Simulation summary

Formula, Space group, Functional, Result
SrAuGa, Imm2, r2SCAN, formation energy per atom -0.7 eV per atom
AuHf, "P4/nmm, tetragonal", "r2SCAN, with independent particles", Im(ñ) of the film at 365 nm 3.09; film n at 365 nm 2.39